Simulation summary

| compound | space group | theory | lowest Γ-point optical phonon frequency from a machine-learned potential (negative if imaginary) [cm^-1] | MLIP highest zone-center phonon frequency without the non-analytical correction [cm^-1] | lowest phonon frequency at cell-doubling wavevectors from a machine-learning potential (negative if imaginary) [cm^-1] | MLIP minimum phonon frequency ω_min (negative if imaginary, otherwise 0) [cm^-1] | highest phonon wavenumber calculated with a machine-learning force field [cm^-1] | first moment of the normalised phonon DOS from a machine-learned potential [cm^-1] |
|---|---|---|---|---|---|---|---|---|
| La2PtGe | Amm2, orthorhombic | a learned potential, harmonic, on a structure that the potential relaxed and DFT didn't | 72 | 160 | 45 | 0 | 176 | 104 |